DFT results

1. rutile (TiO2), Ti-site Os, charge 0, spin 1, about D2h symmetry, nucleus: Ti with 6 O at 1.91 to 2.00 Å, 3.59 Å from the atom with the most spin, mean of 4 alike: DD-PBE0 on HSE06 geometries (remark: not checked against measurements) quadrupole coupling constant eQV_zz/h for titanium-47 -18.1 MHz